compound, case, method, remark, ΔEsw (switching barrier) [meV per formula unit], "energy offset of the reversed-polarization state from the starting state, without dopant migration [meV per formula unit]", switched charge density along c divided by two (Ps) [μC cm⁻²]
wurtzite AlN with Nd on 25% of the cation sites, "stress-free, one quasi-random Al36Nd12N48 cell, uniform polarization reversal through the layered hexagonal structure", r2SCAN+rVV10, not checked against measurements, 318.9, 15.9, 115.1
polar orthorhombic (space group No. 29) ZrO₂ with Ge on 6.25% of cation sites and uncompensated V_O on 1.56% of the O sublattice, "zero pressure, single Zr₃₀Ge₂O₆₃ SQS realization, uniform (no nucleation or domain walls) switching via Pbcm with through-plane O displacement past the cations", GGA-PBEsol, not checked against measurements, 132.0, 3.8, 71.5
Hf₀.₅Zr₀.₅O₂ (polar orthorhombic Pca2₁) doped with Y on 6.25% of the cation sublattice and charge-balanced by vacancies on 1.56% of O sites, "Hf₁₅Zr₁₅Y₂O₆₃ SQS (one configuration), (001) film strained biaxially by -3%, collective polarization reversal, o-t-o path", GGA-PBEsol, not checked against measurements, 43.2, 18.1, 57.2
polar orthorhombic (space group No. 29) HfO₂ with Sn on 6.25% of cation sites and uncompensated V_O on 1.56% of the O sublattice, "zero pressure, single Hf₃₀Sn₂O₆₃ SQS realization, uniform (no nucleation or domain walls) switching via Pbcm with through-plane O displacement past the cations", DFT-LDA, not checked against measurements, 152.5, 0.0, 67.3